Computed values

Formula & Space group & Case & Functional & Remark & Result \\
\hline
La3CeCo2Ni2N2 & Fmmm & - & GGA-PBEsol & - & V/N 18.0 Å^3/atom \\
Ga$_{7}$Te$_{10}$ & R32 & vanadium substitutional on Te (site 4 of 5), 1 out of 20 & HSE & - & a 14.37 Å; lattice constant c 17.59 Å; avg. dopant–NN distance (3 neighbors) 2.747 Å; ΔV$_{atom}$/V$_{atom}$ -5.171 % \\
1T-HfTe$_{2}$ & P$\bar{3}$m1 & two-dimensional structure, 2L & rev-vdW-DF2 & - & D(E) averaged from about 0.2 eV below to about 0.2 eV above E$_{F}$ 0.268 states/eV per atom \\
In2Ga2S3Se3 & C2 & (100) surface, 19.0 Å film & GGA-PBEsol & - & mean nearest-neighbor separation 2.462 Å; vertical distance between the film's topmost and bottommost nuclei 17.50 Å; minimum interatomic distance 2.310 Å \\
Al$_{6}$SbPAs$_{4}$ & Cm & - & GGA-PBEsol & - & hole effective mass m$_{h}$* harmonically averaged over directions 0.246 m₀; Voigt–Reuss–Hill shear modulus 38.04 GPa; Hill Young's modulus E$_{H}$ 96.72 GPa; max. Γ phonon freq. (computed cell) 399.9 cm⁻¹; alloy formation enthalpy from the Imm2 parent compounds Al$_{3}$PAs$_{2}$ and Al$_{3}$SbAs$_{2}$ 9.006 meV per atom; Hill-averaged Poisson ratio 0.271 \\
ScBiTe3 & R3m & sheet, 1 layer & HSE06+D3 & - & cleavage energy E$_{cl}$ 0.31 J/m2 \\
ordered W$_{0.5}$Mo$_{0.5}$(010) surface & Amm2 & 4.4 Å thick film & PET-OMat-S (machine-learned potential) & - & surface energy 2.85 J/m2 \\
Ti2Nb2C3N & R-3m & (11-20) surface, 7.7 Å film & vdW-DF3-opt2 & doubtful: it includes the strain energy of another functional's geometry & surface energy 3.45 J/m2 \\
Ti$_{2}$NbCN$_{2}$(110) surface & I4/mmm & 8.6 Å thick film & r2SCAN+D3(BJ)-ATM & - & surface energy 1.71 J/m2 \\
ordered Mg$_{0.5}$Cd$_{0.5}$Se$_{0.75}$Te$_{0.25}$ & R3m & neutral $\mathrm{Te_{Cd}}$ (next to 1 Se and 3 Te), 32-atom cell, chemical potentials of the pure elements & r²SCAN & - & formation energy 2.62 eV \\
Hf$_{2}$IrSi$_{2}$(100) surface & Immm & 5.6 Å thick film & DFT-LDA & - & work function φ 4.29 eV \\
Ti3C2As & P63/mmc & B substituting for C, 1 in 16 & GGA-PBEsol & - & D(E) averaged from about 0.4 eV below to about 0.4 eV above E$_{F}$ 0.429 states/eV per atom \\
WRh$_{3}$(10$\bar{1}$0) surface & P6$_{3}$/mmc & 9.4 Å thick film & HSE & - & theoretical bandgap 0.00 eV \\
CaCu$_{2}$Al$_{2}$ & I4/mmm & - & HISS & - & theoretical bandgap 0.00 eV \\
Sc$_{4}$Ru$_{3}$Ga & R$\bar{3}$m & neutral $\mathrm{V_{Ru}}$ (8-fold site), calculated in a cell of 32 atoms & r²SCAN & - & average displacement of first-nearest-neighbor atoms away from the defect site -0.029 Å; maximum atomic displacement in the host lattice 0.053 Å \\
LaRhSi$_{2}$(100) surface & P2$_{1}$/m & 8.8 Å thick film & OFR2 & - & D(E) averaged from about 0.2 eV below to about 0.2 eV above E$_{F}$ 0.477 states/eV per atom \\
Ca$_{3}$Cu$_{4}$Si$_{2}$ & C2/m & neutral $\mathrm{V_{Ca}}$ (13-fold site), 27-atom cell, chemical potentials of the pure elements & HSE & doubtful: it includes the strain energy of another functional's geometry & formation energy 2.42 eV \\
Ti$_{3}$Cu$_{4}$Si$_{2}$ & P$\bar{6}$2m & - & DFT-LDA & - & D(E) averaged from about 0.4 eV below to about 0.4 eV above E$_{F}$ 0.530 states/eV per atom \\
BaCa3Se4 & P4/mmm & (110) surface, 6.1 Å film & HSE & - & theoretical bandgap 3.09 eV \\
K$_{2}$NaRhH$_{6}$ & P$\bar{3}$m1 & neutral $\mathrm{V_{K}}$, calculated in a cell of 30 atoms & LAK & - & theoretical largest gap near E$_{F}$ 2.639 eV; theoretical energy gap between occupied and unoccupied states 0.000 eV \\
Ba2Si & Pnma & (001) surface, 10.0 Å film & r2SCAN+D3(BJ) & - & surface energy 0.53 J/m2 \\
CaNi$_{2}$SiAs(100) surface & I4mm & 7.9 Å thick film & r2SCAN+rVV10 & - & D(E) averaged from about 0.2 eV below to about 0.2 eV above E$_{F}$ 0.551 states/eV per atom \\
scheelite-type LuVO4 & I41/a & C substituting for O, 1 in 16 & r²SCAN & doubtful: differences from other cells or methods may come from unequal k-meshes, smearings or other settings & highest spin magnetic moment among all atomic sites 0.906 μ_B \\
alpha-Zn$_{3}$V$_{2}$O$_{8}$ & - & $\mathrm{Hf_{V}}$, 1 out of 4 & optB86b-vdW+U & - & highest spin magnetic moment among all atomic sites 0.152 μ_B \\